Computed values

According to r²SCAN, LaFe₃IrSb₁₂ (R3̄) (temperature: 300) has a lattice thermal conductivity in its best direction at 300 K by the Boltzmann equation in r2SCAN of 3.36 W/(m K), a mean lattice thermal conductivity with one isotope of each element at 300 K by the Boltzmann equation in r2SCAN of 3.20 W/(m K), a share of the heat-carrying phonons' scattering that is by four-phonon collisions at 300 K by the Boltzmann equation in r2SCAN of 10.2 %, a free path beyond which half of the heat is carried at 300 K by the Boltzmann equation in r2SCAN of 44.1 nm, a lattice thermal conductivity along a at 300 K by the Boltzmann equation in r2SCAN of 3.09 W/(m K) and a lattice thermal conductivity along b at 300 K by the Boltzmann equation in r2SCAN of 3.09 W/(m K).
At the GGA-PBEsol level, the (101̄1) surface plane of Ti₂VC₃ (P6₃/mmc) shows a surface energy of 2.67 J/m².